Computed values

r2SCAN meta-GGA run on GaAl (I4/mmm, no. 139) finished: net magnetization = 0.00 μB per atom
rev-vdW-DF2 run on GeBr5Cl (P1, no. 1) finished: volume = 33.7 Å³/atom